r2SCAN meta-GGA predicts that Hf4FeCu3 intermetallic (No. 123) has a bulk elastic modulus of 140 GPa.
PET-OMAD-S (machine-learned potential) gives platinum palladium silicide (PtPdSi) (No. 216) a bulk elastic modulus of 196 GPa.
SevenNet-l3i5 (machine-learned potential) gives CrPt2Ni intermetallic (No. 119) a bulk elastic modulus of 181 GPa.
rVV10 gives C4H9Cl2F3O3PTeSb (No. 14) a bulk elastic modulus of 16 GPa.